First-principles data

Task: estimate the GGA-PBE result for Cs2UO4 [I4/mmm].
Answer: theoretical minimum direct band gap 1.85 eV

Q: What does r²SCAN give for YOs2 [Fd-3m]?
A: The D$_{calc}$ is 14.51 g cm⁻³, the energy above the convex hull of competing phases is 44 meV atom⁻¹, the cohesive energy of the solid is 7.07 eV per atom and the N(E$_F$) is 1.05 per eV per atom.

Task: estimate the GGA-PBE result for OsLa₂I₂ [P3̄m1, #164].
Answer: net spin moment 0.00 Bohr magnetons per atom

Task: estimate the r²SCAN+rVV10 result for NaMn$_2$SbTe [P1].
Answer: largest local moment 4.14 Bohr magnetons, volume magnetization μ$_{0M}$ 0.00 T and E(lowest non-FM order) − E(FM) -358 meV per magnetic atom

Q: What does HSE06 give for K4Ra2PbAs4 [P63cm]?
A: The theoretical minimum direct band gap is 0.83 eV.

Q: What does r²SCAN+rVV10 give for barium silver phosphide (BaAgP) [P6$_3$/mmc]?
A: The theoretical minimum direct band gap is 0.83 eV.

Q: What does r²SCAN give for intermetallic LaAu$_2$Sn [R-3m]?
A: The incompressibility is 83 GPa.

Task: estimate the r²SCAN+rVV10 result for MgGeP$_2$ [P4$_1$2$_1$2].
Answer: D$_{calc}$ 2.89 g cm⁻³, energy above the convex hull of competing phases 87 meV atom⁻¹ and cohesive energy of the solid 3.56 eV per atom
In experiments on MgGeP2 (sphalerite, F-43m), the density is 2.92 g/cm³ (298 K, X-ray).